formula  system  theory  instantaneous Ek of Ti in the surface-normal direction at 5.61 fs [eV]  instantaneous Ek of Ti in the surface-normal direction at 11.52 fs [eV]  instantaneous Ek of Ti in the surface-normal direction at 16.82 fs [eV]  instantaneous Ek of Ti in the surface-normal direction at 24.06 fs [eV]  instantaneous Ek of Ti in the surface-normal direction at 32.76 fs [eV]  instantaneous Ek of Ti in the surface-normal direction at 41.44 fs [eV]
surface obtained by adding 11.2 O atoms per nm² to the bare (100) face of TiN  recoil ejection of Ti from the surface, outward kick perpendicular to the surface on the Ti atom (1 Ti-N plus 4 Ti-O surface bonds, 0.42 Å below the top atom), 0.71 nm² supercell at 0 K, one trajectory after 23.52 eV recoil  r2SCAN molecular dynamics  21.84  19.07  15.85  11.18  7.48  5.47